compound	case	theory	result
the first intermediate in the aqueous cleavage of the Si-Si bond of SiF3-SiH3 (a cluster model of silicon) by OH⁻ with N(CH3)4⁺	3 further explicit waters, etchant at 1 mol/L, its parts already together, associative path; at this point: adduct	ωB97M-V/SMD//B3LYP-D4	bond order (Wiberg) of the Si–Si linkage to the departing fragment 0.87; partial charge on the central Si from IAO population analysis 1.65 e; IAO partial charge of the leaving silicon atom 0.24 e; WBI of the newly formed Si–O bond 0.70
intermediate in the aqueous cleavage of the Si-Si bond of Si(OH)3-SiH2CH3 (a cluster model of carbon-doped silicon) by HF	3 further explicit waters, etchant at 1 mol/L, associative path; at this point: adduct	ωB97M-V/SMD//B3LYP-D4	bond order (Wiberg) of the Si–Si linkage to the departing fragment 0.88; partial charge on the central Si from IAO population analysis 1.54 e; IAO partial charge of the leaving silicon atom 0.52 e; WBI of the newly formed Si–F bond 0.43
third transition state in the aqueous oxidation of the Si-Si bond of SiF3-SiF3 (a cluster model of silicon) by peracetic acid	3 further explicit waters, etchant at 1 mol/L, multistep oxidation; at this point: H transfer	ωB97M-V/SMD//B3LYP-D4	bond order (Wiberg) of the Si–Si linkage to the departing fragment 0.79; partial charge on the central Si from IAO population analysis 1.54 e; IAO partial charge of the leaving silicon atom 1.59 e
third transition state in the aqueous oxidation of the Si-Si bond of SiF3-SiH2SiH3 (a cluster model of silicon) by HO2⁻	3 further explicit waters, etchant at 1 mol/L, multistep oxidation; at this point: Si-O breaks	ωB97M-V/SMD//B3LYP-D4	bond order (Wiberg) of the Si–Si linkage to the departing fragment 0.82; partial charge on the central Si from IAO population analysis 1.65 e; IAO partial charge of the leaving silicon atom 0.10 e
first intermediate in the aqueous cleavage of the Si-Si bond of SiF3-Si(OH)3 (a cluster model of silicon) by HF	3 further explicit waters, etchant at 1 mol/L, associative path; at this point: adduct	ωB97M-V/SMD//B3LYP-D4	bond order (Wiberg) of the Si–Si linkage to the departing fragment 0.79; partial charge on the central Si from IAO population analysis 1.61 e; IAO partial charge of the leaving silicon atom 1.38 e; WBI of the newly formed Si–O bond 0.27
second transition state in the aqueous cleavage of the Si-Si bond of Si(SiH3)3-SiH3 (a cluster model of silicon) by water (helped by NH3)	3 further explicit waters, etchant at 1 mol/L, associative path; at this point: Si-Si breaks	ωB97M-V/SMD//B3LYP-D4	bond order (Wiberg) of the Si–Si linkage to the departing fragment 0.37; partial charge on the central Si from IAO population analysis 0.41 e; IAO partial charge of the leaving silicon atom -0.10 e
second transition state in the aqueous cleavage of the Si-Si bond of Si(OH)3-SiH2CH3 (a cluster model of carbon-doped silicon) by F⁻	3 further explicit waters, etchant at 1 mol/L, associative path; at this point: Si-Si breaks	ωB97M-V/SMD//B3LYP-D4	bond order (Wiberg) of the Si–Si linkage to the departing fragment 0.24; partial charge on the central Si from IAO population analysis 1.90 e; IAO partial charge of the leaving silicon atom 0.01 e
the second transition state in the aqueous cleavage of the Si-Si bond of SiH(OH)-SiH2 in the ring SiH(OH)(SiH2)5 (a cluster model of amorphous silicon) by HF2⁻	3 further explicit waters, etchant at 1 mol/L, associative path; at this point: Si-Si breaks	ωB97M-V/SMD//B3LYP-D4	bond order (Wiberg) of the Si–Si linkage to the departing fragment 0.17; partial charge on the central Si from IAO population analysis 1.24 e; IAO partial charge of the leaving silicon atom -0.33 e
first intermediate in the aqueous cleavage of the Si-Si bond of SiH-Si at a corner of a ten-atom cage cut from silicon and capped with H, as on a (111) face (a cluster model of silicon) by OH⁻	3 further explicit waters, etchant at 1 mol/L, associative path; at this point: adduct	ωB97M-V/SMD//B3LYP-D4	bond order (Wiberg) of the Si–Si linkage to the departing fragment 0.44; partial charge on the central Si from IAO population analysis 0.52 e; IAO partial charge of the leaving silicon atom -0.13 e; WBI of the newly formed Si–O bond 0.50